First-principles data

The initial uptake of bis(ethylcyclopentadienyl)ruthenium after the inhibitor (dimethylamino)trimethylsilane (100 Pa; a layer with a one-molecule gap in each cell wherever it stays, which leaves SiOCH with none) on TiN(111), with a full layer of NH in the places of the next N versus methylated amorphous SiO2 (a model of SiOCH), with 2.8 Si-CH3 and 1.4 OH per nm² (precursor at 10 Pa) was studied in transition-state theory on r2SCAN+rVV10 (no better than guessing on published processes) (remark: this method missed its lab check on sticking probabilities; first steps on ideal surfaces, not a film's selectivity; one patch of a glass that a learned potential made; the slab may have a lower form; this approach missed its lab check on selectivity; uptake on NH-covered TiN may be too low; uptake on SiOCH may be too high), where its log10 of the uptake rate on NH-covered TiN over that on SiOCH (250 °C) equals -6.0 and its log10 of the uptake rate on NH-covered TiN over that on SiOCH (350 °C) equals -5.7.